First-principles data

Within r2SCAN+U, Ba3SrMo2O9 (P-3m1) is found to have a volume of 15.3 Å³/atom.